Calculated properties

orthorhombic AsBi2In6Ti15 (Fmmm) | hybrid DFT (HSE06) | heat of formation -0.26 eV/atom
monoclinic C10H24N2NiO6 (C2), at 1 GPa | rVV10 | largest atomic spin magnetic moment 1.599 μ_B